Crystal  Space group  Case  Method  Remark  Result  measured
TiWN  P3m1  -  PBEsol  -  density of states N(E) averaged over approximately E_F ± 0.2 eV 0.396 states/eV per atom; average Fermi velocity 5.469 10⁵ m/s; polycrystalline shear modulus in the Voigt-Reuss-Hill approximation 144.3 GPa; Young's modulus (Voigt–Reuss–Hill average) 368.4 GPa; elastic tensor component C11 491.4 GPa; elastic tensor component C12 127.1 GPa  -
Pd  Fm-3m  +3.38% shear strain between [110] and [001]  PBEsol  -  density of states N(E) averaged over approximately E_F ± 0.2 eV 2.083 states/eV per atom; average Fermi velocity 3.003 10⁵ m/s; direction-averaged Drude plasma frequency 7.531 eV; ⟨ρλ⟩ (orientational average) 4.071 10⁻¹⁶ Ω m²; energy difference ΔE with respect to the unstrained lattice 3.762 meV per atom; shear component of the stress tensor 2.569 GPa  unstrained Pd (Fm-3m): plasma energy = 5.5 eV
Ni2Al3  P-3m1  on the lattice of Pt2Al3  PBE  -  density of states N(E) averaged over approximately E_F ± 0.2 eV 0.293 states/eV per atom  -
CuAl3  I4/mmm  -  PBEsol  -  density of states N(E) averaged over approximately E_F ± 0.2 eV 0.353 states/eV per atom; average Fermi velocity 11.96 10⁵ m/s; polycrystalline shear modulus in the Voigt-Reuss-Hill approximation 36.10 GPa; Young's modulus (Voigt–Reuss–Hill average) 96.83 GPa; elastic tensor component C11 172.3 GPa; elastic tensor component C12 76.18 GPa  -
Nb  Im-3m  at 10 GPa  RPBE  -  density of states N(E) averaged over approximately E_F ± 0.2 eV 1.387 states/eV per atom; average Fermi velocity 6.056 10⁵ m/s  -
Ti2Mg  P6_3/mmc  -  LDA  -  density of states N(E) averaged over approximately E_F ± 0.2 eV 1.930 states/eV per atom; maximum local spin moment 0.000 μB  -
WTa2Pt  P4/mmm  -  PW91  -  density of states N(E) averaged over approximately E_F ± 0.2 eV 0.791 states/eV per atom; average Fermi velocity 3.892 10⁵ m/s  -
IrO2  P42/mnm  +1.2% biaxial strain in the (001) plane  PBEsol  -  density of states N(E) averaged over approximately E_F ± 0.2 eV 0.485 states/eV per atom; direction-averaged Drude plasma frequency 3.879 eV; bare in-plane plasma frequency ω_p,ab 4.197 eV; ħω_p,c 3.147 eV; ⟨ρλ⟩ (orientational average) 12.03 10⁻¹⁶ Ω m²; basal-plane resistivity scaling figure of merit (ρ_0λ) 10.71 10⁻¹⁶ Ω m²  -
NiAs-type SnCu  P6_3/mmc  -  r²SCAN  -  density of states N(E) averaged over approximately E_F ± 0.2 eV 0.461 states/eV per atom; direction-averaged Drude plasma frequency 8.976 eV; bare in-plane plasma frequency ω_p,ab 9.469 eV; ħω_p,c 7.899 eV; ⟨ρλ⟩ (orientational average) 7.333 10⁻¹⁶ Ω m²; basal-plane resistivity scaling figure of merit (ρ_0λ) 6.771 10⁻¹⁶ Ω m²  -
Heusler ZrCu2In  -  -  LDA (VWN)+SOC  -  density of states N(E) averaged over approximately E_F ± 0.2 eV 0.334 states/eV per atom; average Fermi velocity 6.835 10⁵ m/s  -
MoSiC2  P-4m2  -  AM05  -  density of states N(E) averaged over approximately E_F ± 0.2 eV 0.691 states/eV per atom; average Fermi velocity 3.776 10⁵ m/s  -
rutile-type OsO2  -  -  WC  doubtful  density of states N(E) averaged over approximately E_F ± 0.2 eV 0.462 states/eV per atom  -
ScAuGe  P63mc  -  LDA  doubtful  density of states N(E) averaged over approximately E_F ± 0.2 eV 0.180 states/eV per atom  -
AlB2-type TiB2  P6/mmm  -  PBEsol  -  density of states N(E) averaged over approximately E_F ± 0.2 eV 0.130 states/eV per atom; direction-averaged Drude plasma frequency 3.588 eV; bare in-plane plasma frequency ω_p,ab 3.694 eV; ħω_p,c 3.365 eV; ⟨ρλ⟩ (orientational average) 22.93 10⁻¹⁶ Ω m²; basal-plane resistivity scaling figure of merit (ρ_0λ) 21.07 10⁻¹⁶ Ω m²  -
Be  P6_3/mmc  -1.5% biaxial strain in the (10-10) plane  PBE  -  density of states N(E) averaged over approximately E_F ± 0.2 eV 0.060 states/eV per atom; direction-averaged Drude plasma frequency 5.744 eV; ⟨ρλ⟩ (orientational average) 18.94 10⁻¹⁶ Ω m²; energy difference ΔE with respect to the unstrained lattice 4.034 meV per atom; mean biaxial stress (tension positive) -5.333 GPa  -
TaGeSi  P4/nmm  on the lattice of WGeSi  PBEsol  -  density of states N(E) averaged over approximately E_F ± 0.2 eV 0.257 states/eV per atom; direction-averaged Drude plasma frequency 5.797 eV; bare in-plane plasma frequency ω_p,ab 6.141 eV; ħω_p,c 5.038 eV; ⟨ρλ⟩ (orientational average) 12.63 10⁻¹⁶ Ω m²; basal-plane resistivity scaling figure of merit (ρ_0λ) 11.62 10⁻¹⁶ Ω m²  -